{"compound": "MgC2", "space_group": "P42/mnm", "system": "+1.5% biaxial strain in the (110) plane", "method": "mTASK", "remark": "doubtful", "hole mass (harmonic mean over directions) [m_e]": 1.469}
{"compound": "orthorhombic MgTeMoO₆", "space_group": "P2₁2₁2", "system": "+1% (001) biaxial strain", "method": "hybrid DFT (HSE06)", "calculated smallest direct gap [eV]": 4.289}
{"compound": "orthorhombic Mo₂NiPt", "space_group": "Pmm2", "system": "at a pressure of 6 GPa", "method": "DFT (r2SCAN)", "longest distance from Mo to its first shell of neighbours [Å]": 2.816, "change in volume [%]": -2.066}
{"compound": "hexagonal MnNiGe", "space_group": "P6₃/mmc", "method": "DFT (r2SCAN)", "density of states within about 0.2 eV of the Fermi level [states/eV per atom]": 0.525, "spin polarisation near the Fermi level [%]": -30.43, "largest spin moment on one atom [μB]": 3.849}